formula & system & theory & remark & E$_m$ for migration 10 Å away from the lowest-energy site [eV] \\
\hline
an extra Rh atom in amorphous La2Si2O7 & charge +1, mean over cells & DD-PBE0 on r2SCAN geometries & not checked against measurements; a learned potential made the glass & 2.32 \\
interstitial Mn in organosilicate glass (SiCOH) with a CH3/Si ratio of 2/3 & total charge 0, sample mean over the set of cells & r2SCAN+rVV10 on r2SCAN geometries & not checked against measurements; the glass is a bond-switching model & 2.17 \\
an extra Ni atom in porous organosilicate glass (SiCOH) with two methyl groups to three Si & charge +1, mean over cells & DFT (r2SCAN) & not checked against measurements; the glass is a bond-switching model & 1.03 \\
interstitial Mo in amorphous Y$_2$O$_3$ & total charge 0, sample mean over the set of cells & DFT (r2SCAN) & not checked against measurements; a learned potential made the glass; charge or spin leaves the guest in some cells; a saddle is unconfirmed; may be too low, as a lower state was found; a lower path may be missing & 4.35 \\
interstitial Ru in amorphous Hf$_2$Si$_2$O$_5$N$_2$ & total charge +1, sample mean over the set of cells & DD-PBE0 on r2SCAN geometries & not checked against measurements; a learned potential made the glass; a lower path may be missing; an electronic state is unsure & 2.39 \\
interstitial Co in amorphous HfSiO$_4$ & total charge 0, sample mean over the set of cells & DD-PBE0 on r2SCAN geometries & not checked against measurements; a learned potential made the glass; charge or spin leaves the guest in some cells; an electronic state is unsure & 1.15 \\
one excess Rh atom in amorphous Si-rich silicon nitride (SiN) hydrogenated to 13 at.% H & total charge 0, sample mean over the set of cells & r2SCAN+rVV10 on r2SCAN geometries & not checked against measurements; the glass is a bond-switching model & 2.68 \\
interstitial Rh in amorphous Al$_3$O$_3$N & total charge 0, sample mean over the set of cells & DD-PBE0 on r2SCAN geometries & not checked against measurements; a learned potential made the glass & 2.04 \\
extra lanthanum atom in organosilicate glass (SiCOH) in which every Si bears one methyl group & total charge +1, sample mean over the set of cells & r2SCAN+rVV10 on r2SCAN geometries & not checked against measurements; the glass is a bond-switching model; a saddle is unconfirmed; a lower path may be missing; charge or spin leaves the guest in some cells & 3.32 \\
interstitial Ni in amorphous Si$_4$O$_5$N$_2$ & total charge +1, sample mean over the set of cells & r2SCAN+rVV10 on r2SCAN geometries & not checked against measurements; a learned potential made the glass & 1.83 \\
interstitial Pd in a-SiCN:H with 39 at.% H & total charge 0, sample mean over the set of cells & DFT (r2SCAN) & not checked against measurements; the glass is a bond-switching model & 1.61 \\
interstitial Ag in a-SiCN:H with 21 at.% H & total charge +1, sample mean over the set of cells & DFT (r2SCAN) & not checked against measurements; the glass is a bond-switching model; the guest binds to a flaw of the glass in some cells & 1.73 \\
interstitial Co in amorphous Zr$_2$Al$_2$O$_7$ & total charge +2, sample mean over the set of cells & DFT (r2SCAN) & not checked against measurements; a learned potential made the glass & 2.58 \\
an extra Rh atom in amorphous ZrO2 & charge +1, mean over cells & DFT (r2SCAN) & not checked against measurements; a learned potential made the glass; an electronic state is unsure; a lower path may be missing & 2.68 \\
interstitial In in amorphous In$_2$O$_3$ & total charge +3, sample mean over the set of cells & DFT (r2SCAN) & not checked against measurements; a learned potential made the glass; may be too low, as a lower state was found & 1.98 \\
interstitial Mo in amorphous SrTiO$_3$ & total charge +4, sample mean over the set of cells & DFT (r2SCAN) & not checked against measurements; a learned potential made the glass; a saddle is unconfirmed; a lower path may be missing & 5.53 \\
an extra Rh atom in amorphous GeS2 & charge +1, mean over cells & r2SCAN+rVV10 on r2SCAN geometries & not checked against measurements; a learned potential made the glass; the guest binds to a flaw of the glass in some cells; the glass settles at the lowest site, which raises the barrier & 2.32 \\
interstitial Ag in amorphous Zr$_2$Al$_2$O$_7$ & total charge +1, sample mean over the set of cells & PBEsol on r2SCAN geometries & not checked against measurements; a learned potential made the glass & 2.06 \\
an extra Ni atom in amorphous TiSi2O6 & charge 0, mean over cells & PBEsol on r2SCAN geometries & not checked against measurements; a learned potential made the glass; an electronic state is unsure & 1.50 \\
interstitial Co in amorphous La$_2$Hf$_2$O$_7$ & total charge +2, sample mean over the set of cells & DFT (r2SCAN) & not checked against measurements; a learned potential made the glass & 1.98 \\
interstitial Rh in amorphous As$_2$Se$_3$ & total charge 0, sample mean over the set of cells & PBEsol on r2SCAN geometries & not checked against measurements; a learned potential made the glass; a lower path may be missing; the guest binds to a flaw of the glass in some cells & 1.67 \\
interstitial Mg in amorphous CaMgSi$_2$O$_6$ & total charge +2, sample mean over the set of cells & HSE06 on r2SCAN geometries & not checked against measurements; a learned potential made the glass; a lower path may be missing & 2.25 \\
interstitial W in amorphous LaAlO$_3$ & total charge +4, sample mean over the set of cells & DD-PBE0 on r2SCAN geometries & not checked against measurements; a learned potential made the glass; a lower path may be missing & 3.61 \\
interstitial Mg in amorphous Nb$_2$O$_5$ & total charge +2, sample mean over the set of cells & PBEsol on r2SCAN geometries & not checked against measurements; a learned potential made the glass & 1.44 \\